ScRhCl6 in C2; r²SCAN+rVV10 shifted to the HSE06 gap; long-wavelength limit of the optical refractive index n<sub>∞</sub>: 2.03; high-frequency dielectric constant: 4.13; n(589 nm): 2.11; long-wavelength refractive-index anisotropy: 0.072; refractive-index anisotropy at 589 nm: 0.089; Abbe number V<sub>d</sub>: 18
K<sub>2</sub>Sc<sub>2</sub>SnO<sub>6</sub> in C2/m; r²SCAN shifted to the HSE06 gap; long-wavelength limit of the optical refractive index n<sub>∞</sub>: 1.80; high-frequency dielectric constant: 3.25; n(589 nm): 1.83; long-wavelength refractive-index anisotropy: 0.112; refractive-index anisotropy at 589 nm: 0.122; Abbe number V<sub>d</sub>: 39
LaAcH<sub>6</sub> in R-3m; r²SCAN shifted to the HSE06 gap; long-wavelength limit of the optical refractive index n<sub>∞</sub>: 2.75; high-frequency dielectric constant: 7.56; n(589 nm): 3.06; long-wavelength refractive-index anisotropy: 0.000; refractive-index anisotropy at 589 nm: 0.031; photon energy at which the direct absorption coefficient reaches 1 μm⁻¹: 1.30 eV
SrNpN<sub>3</sub> in C2/m; r²SCAN shifted to the HSE06 gap; long-wavelength limit of the optical refractive index n<sub>∞</sub>: 3.25; high-frequency dielectric constant: 10.6; n(589 nm): 3.31; long-wavelength refractive-index anisotropy: 0.709; refractive-index anisotropy at 589 nm: 0.241; photon energy at which the direct absorption coefficient reaches 1 μm⁻¹: 1.39 eV
BaAuO<sub>2</sub> in C2/m; r²SCAN shifted to the HSE06 gap; long-wavelength limit of the optical refractive index n<sub>∞</sub>: 2.25; high-frequency dielectric constant: 5.05; n(589 nm): 2.36; long-wavelength refractive-index anisotropy: 0.324; refractive-index anisotropy at 589 nm: 0.410; Abbe number V<sub>d</sub>: 14
RbAc(SO<sub>4</sub>)<sub>2</sub> in P-1; r²SCAN shifted to the HSE06 gap; long-wavelength limit of the optical refractive index n<sub>∞</sub>: 1.65; high-frequency dielectric constant: 2.72; n(589 nm): 1.66; long-wavelength refractive-index anisotropy: 0.024; refractive-index anisotropy at 589 nm: 0.025; Abbe number V<sub>d</sub>: 79
Na<sub>2</sub>Sc<sub>2</sub>RhO<sub>6</sub> in C2/m; r²SCAN shifted to the HSE06 gap; long-wavelength limit of the optical refractive index n<sub>∞</sub>: 2.11; high-frequency dielectric constant: 4.46; n(589 nm): 2.59; long-wavelength refractive-index anisotropy: 0.440; refractive-index anisotropy at 589 nm: 1.671; photon energy at which the direct absorption coefficient reaches 1 μm⁻¹: 2.00 eV
CsSb(PO<sub>4</sub>)<sub>2</sub> in R-3; r²SCAN shifted to the HSE06 gap; long-wavelength limit of the optical refractive index n<sub>∞</sub>: 1.62; high-frequency dielectric constant: 2.63; n(589 nm): 1.64; long-wavelength refractive-index anisotropy: 0.039; refractive-index anisotropy at 589 nm: 0.045; Abbe number V<sub>d</sub>: 55
Bi<sub>2</sub>(SO<sub>4</sub>)<sub>3</sub> in R-3c; r²SCAN shifted to the HSE06 gap; long-wavelength limit of the optical refractive index n<sub>∞</sub>: 1.68; high-frequency dielectric constant: 2.81; n(589 nm): 1.70; long-wavelength refractive-index anisotropy: 0.002; refractive-index anisotropy at 589 nm: 0.002; Abbe number V<sub>d</sub>: 37
Rb<sub>2</sub>CoTe<sub>2</sub> in Ibam; r²SCAN+rVV10 shifted to the HSE06 gap; long-wavelength limit of the optical refractive index n<sub>∞</sub>: 2.12; high-frequency dielectric constant: 4.51; n(589 nm): 2.28; long-wavelength refractive-index anisotropy: 0.206; refractive-index anisotropy at 589 nm: 0.327; Abbe number V<sub>d</sub>: 6.3
Ba2LaAg5Se6 in C2/m; r²SCAN+rVV10 shifted to the HSE06 gap; long-wavelength limit of the optical refractive index n<sub>∞</sub>: 2.65; high-frequency dielectric constant: 7.02; n(589 nm): 2.95; long-wavelength refractive-index anisotropy: 0.089; refractive-index anisotropy at 589 nm: 0.075; photon energy at which the direct absorption coefficient reaches 1 μm⁻¹: 2.26 eV
Yb(OH)2Cl in P21/m; r²SCAN+rVV10 shifted to the HSE06 gap; long-wavelength limit of the optical refractive index n<sub>∞</sub>: 1.78; high-frequency dielectric constant: 3.16; n(589 nm): 1.80; long-wavelength refractive-index anisotropy: 0.062; refractive-index anisotropy at 589 nm: 0.067; Abbe number V<sub>d</sub>: 40
Ge<sub>2</sub>Ta<sub>2</sub>O<sub>8</sub>(SO<sub>4</sub>) in Cc; r²SCAN shifted to the HSE06 gap; long-wavelength limit of the optical refractive index n<sub>∞</sub>: 1.72; high-frequency dielectric constant: 2.96; n(589 nm): 1.75; long-wavelength refractive-index anisotropy: 0.031; refractive-index anisotropy at 589 nm: 0.034; Abbe number V<sub>d</sub>: 40
C<sub>15</sub>H<sub>10</sub>ClNO<sub>4</sub>S in P-1; r²SCAN+rVV10 shifted to the HSE06 gap; long-wavelength limit of the optical refractive index n<sub>∞</sub>: 1.88; high-frequency dielectric constant: 3.54; n(589 nm): 2.01; long-wavelength refractive-index anisotropy: 0.576; refractive-index anisotropy at 589 nm: 0.816; photon energy at which the direct absorption coefficient reaches 1 μm⁻¹: 2.77 eV
beta-C<sub>2</sub>H<sub>2</sub>CaO<sub>4</sub>; r²SCAN+rVV10 shifted to the HSE06 gap; long-wavelength limit of the optical refractive index n<sub>∞</sub>: 1.57; high-frequency dielectric constant: 2.48; n(589 nm): 1.59; long-wavelength refractive-index anisotropy: 0.058; refractive-index anisotropy at 589 nm: 0.063; Abbe number V<sub>d</sub>: 56
Hg<sub>3</sub>Te<sub>2</sub>I<sub>2</sub> in C2/c; r²SCAN+rVV10 shifted to the HSE06 gap; long-wavelength limit of the optical refractive index n<sub>∞</sub>: 2.76; high-frequency dielectric constant: 7.60; n(589 nm): 3.18; long-wavelength refractive-index anisotropy: 0.066; refractive-index anisotropy at 589 nm: 0.176; photon energy at which the direct absorption coefficient reaches 1 μm⁻¹: 2.28 eV